Simulation summary

tetragonal Ag3 Al1 La1 in I4mm, #107, Ge incorporated on the Al sublattice, 1 of 5 replaced by MACE-MPA-0 (machine-learned potential) → substitution energy -0.22 eV
wurtz-kesterite copper zinc silicon sulfide, Ge incorporated on the Si sublattice, 1 of 4 replaced by PET-OMat-S (machine-learned potential) → substitution energy 0.82 eV
orthorhombic Co3 Ni4 Pd1 in Pmm2, #25, Au incorporated on the Co sublattice (next to 6 Co, 2 Ni and 4 Pd), 1 of 12 replaced by DFT-r2SCAN → substitution energy 0.40 eV
CsCl-type cesium auride in Pm-3m, #221, Hg incorporated on the Au sublattice, 1 of 16 replaced by rev-vdW-DF2 (remark: doubtful: it includes the strain energy of another functional's geometry) → substitution energy 0.21 eV
stannite Cu2HgGeS4 in I-42m, #121, Ni incorporated on the Hg sublattice, 1 of 4 replaced by DFT-r2SCAN → substitution energy -0.16 eV
cubic Ba2 O6 Ta1 Ti1 in Fm-3m, #225, Mo incorporated on the Ta sublattice, 1 of 4 replaced by DFT (LDA) (remark: doubtful: it includes the strain energy of another functional's geometry) → substitution energy 2.87 eV
La2InSi2 in P4/mbm, Ge substituting for Si, 1 in 12 by DFT-r2SCAN → substitution energy -0.26 eV
trigonal Cd1 Mg3 S8 Zn4 in P3m1, #156, Li incorporated on the Mg sublattice (site 1 of 3), 1 of 9 replaced by DFT-r2SCAN → substitution energy 2.31 eV